First-principles data

LaCoGaN (space group P4/nmm); r²SCAN; atomic volume: 16.2 Å³ per atom
V6WRe (space group No. 123); r²SCAN; mean Bader basin volume V_Bader of V: 11.0 Å³; mean Bader basin volume V_Bader of W: 21.2 Å³; mean Bader basin volume V_Bader of Re: 22.1 Å³
Ba2Ca6Pt (space group Fm-3m); r²SCAN; formation enthalpy: -0.27 eV per atom
YWO4Br (space group No. 12); r²SCAN; me*: 1.50 mₑ
V5Ge (space group No. 65); r²SCAN; single-crystal elastic constant C11: 324 GPa; single-crystal elastic constant C12: 135 GPa; single-crystal elastic constant C13: 118 GPa; single-crystal elastic constant C22: 260 GPa; single-crystal elastic constant C23: 141 GPa; single-crystal elastic constant C33: 315 GPa
Ni6IrPd (space group No. 123); r²SCAN; resistivity × MFP, worst axis: 9.05 ×10⁻¹⁶ Ω m²; spin polarization of the current: 43 %
Sr3Pd4Zn4 (space group No. 217); r²SCAN; free-carrier plasma frequency: 3.65 eV; root mean square (RMS) electron velocity on the Fermi surface: 4.19 ×10⁵ m/s; ρλ: 18.4 ×10⁻¹⁶ Ω m²
Ba2GeSe5 (space group No. 14); r²SCAN+rVV10; energy separation between the two highest valence bands: 0.00 eV
MgPt2Al9 (space group No. 141); r²SCAN; volume-normalised absorption cross-section of a small spherical particle in water over 400–700 nm: 9.8 μm²/μm³; volume-normalised absorption cross-section of a small spherical particle in water over 700–1350 nm: 3.0 μm²/μm³
YCuIn (space group No. 194); r²SCAN; mean Bader effective charge QB of Y: 1.64 e; mean Bader effective charge QB of Cu: -0.83 e; mean Bader effective charge QB of In: -0.81 e
Ca3Ru2O7 (space group Cmc21); r²SCAN; number of electrons in occupied 4d states per Ru atom: 5.9; Ru 4d-band center vs. EF (occupied states): -4.13 eV; number of electrons in occupied 2p states per O atom: 5.1; O 2p-band center vs. EF (occupied states): -4.33 eV
NbV2Rh3 (space group No. 123); r²SCAN; CIE L*: 84; colour parameter a*: 0.00; b*: 0.00; colour coordinate C* (CIELAB): 0.00
WRh3Ga2 (space group P4/mmm); r²SCAN; single-crystal elastic constant C11: 431 GPa; single-crystal elastic constant C12: 124 GPa; single-crystal elastic constant C13: 208 GPa; single-crystal elastic constant C33: 281 GPa; single-crystal elastic constant C44: 132 GPa; single-crystal elastic constant C66: 93.4 GPa
Mg8Pd2In (space group C2/m); r²SCAN; In quadrupolar coupling magnitude: 129 MHz; highest In NQR frequency: 20.0 MHz
La4PdGa (space group No. 15); r²SCAN; spectral width of the hyperbolic regime: 0.00 eV; mean interband ε″ (800–2500 nm): 52
CsVO(SO4)2 (space group No. 14); r²SCAN; V quadrupolar coupling magnitude: 4.37 MHz; highest V NQR frequency: 0.877 MHz
Zr2PtAl2 (space group No. 127); r²SCAN; real part of the dielectric constant at a wavelength of 633 nm: 5.7; absorptive part ε2 of the complex permittivity for 633 nm light: 24
Na2TlSbCl6 (space group No. 146); r²SCAN+rVV10; conduction-band effective mass parallel to the ab plane: 2.5 mₑ; effective mass of electrons along the crystallographic c axis: 2.7 mₑ
MoAlP (space group I4mm); HSE; computed band gap: 0.00 eV
Ca2Rh3IrSi4 (space group No. 115); r²SCAN; imaginary part of the interband dielectric function at 0.5 eV: 67; imaginary part of the interband dielectric function at 0.75 eV: 49; imaginary part of the interband dielectric function at 1 eV: 38; imaginary part of the interband dielectric function at 1.25 eV: 35; imaginary part of the interband dielectric function at 1.5 eV: 20; imaginary part of the interband dielectric function at 2 eV: 13
Ni2IrPt (space group No. 166); r²SCAN; mean interband ε″ (800–2500 nm): 72
LaMoB4 (space group Pbam); r²SCAN; Mo quadrupolar coupling magnitude: 0.408 MHz; highest Mo NQR frequency: 0.118 MHz
CsGdTe2 (space group No. 194); HSE; computed band gap: 1.98 eV
Zr5ZnAl3 (space group P63/mcm); r²SCAN (remark: metallic, and in good metals electrons carry most of the heat); B/G: 1.66; longitudinal speed of sound: 5.89 km s⁻¹; transverse speed of sound: 3.40 km s⁻¹; Debye sound velocity vD: 3.78 km s⁻¹; Debye temperature: 416 K; glass limit of κ_lat: 0.97 W/m-K